{"formula": "CaCu2S2", "sg": "P-3m1", "xc": "LDA+U", "average electron effective mass [m0]": 0.19}
{"formula": "MnTiF6 (manganese(II) hexafluorotitanate)", "sg": "P-1", "case": "-1% biaxial strain in the (010) plane", "xc": "PBEsol", "magnetic moment per atom [μ_B/atom]": 0.00}